{"compound": "orthorhombic RbAlSiO4", "space_group": "Pna2_1", "method": "DFT (r2SCAN)", "atomic volume [Å³/atom]": 15.3}
{"compound": "tetragonal BaYb4O5", "space_group": "I4/m", "method": "DFT (r2SCAN)", "atomic volume [Å³/atom]": 15.1}